With HSE, we obtain for an O atom (bonded to 1 Si at 1.59 Å and 1 Hf at 2.10 Å with an angle of 127°; 0.6 Å into the amorphous HfO2 from the interface) in a stack of a-HfO₂ on a-SiO₂ (remark: one small model of the interface) a ground-state O partial charge from intrinsic atomic orbitals of -0.91 e. With HSE, we obtain for an O atom (bonded to 1 Ga at 1.91 Å and 2 Hf at 2.08 to 2.19 Å; 1.0 Å into the amorphous HfO2 from the interface at the Ga face (0001) of GaN) in a stack of HfO₂-on-GaN heterostructure with (0001) substrate orientation (remark: one small model of the interface) a ground-state O partial charge from intrinsic atomic orbitals of -0.79 e.